Simulation summary

Ga₂Ni₄Sr₆O₁₇ (P1̄, No. 2) by r2SCAN+U => formation energy -2.07 eV per atom
CuGaS2, doped with 10^18.5 cm⁻³ Cd, grown at 500 °C with anion share 1 and copper share 1 by VASP (PBEsol) => log10 of the holes per cm³ 20.42, log10 of the compensating charge per cm³ 16.69, supersaturation -0.180 eV
Cu₂Ni₂Mn (I4/mmm, No. 139) by DFT-PBEsol => largest atomic moment 2.51 μB, magnetisation 0.00 T, size of the spin polarisation at Fermi level 0.0 %, lead of parallel spins over the best other order -221 meV per magnetic atom
beta-KSiH3 (Pnma) by DFT-HSE06 => computed least direct gap 2.84 eV
calcite-type AlBO₃ by DD-r2SCANH => computed band gap 10.12 eV
Ag₄BrCl₃ (Pm3̄m, No. 221) by r2SCAN+rVV10 => formation energy -0.61 eV per atom
PbSc₃H (Pm3̄m, No. 221), (211) face by r2SCAN+rVV10 => surface energy 1.28 J/m²
fluorite CaF₂ by DFT-r2SCAN => computed band gap 8.03 eV; vs lab value: band gap = 12.1 eV